Simulation summary

Mg4SnO5 (C2/m) by r²SCAN+rVV10 -> ΔEf -2.60 eV/atom